Computed values

r2SCAN predicts that Ga7AlSb2PAs5 (space group Pm) (remark: doubtful: it includes the strain energy of another functional's geometry) has an energy of mixing from Ga7AlP3As5 and Ga7AlSb3As5 in the Pm structure of 13.40 meV/atom.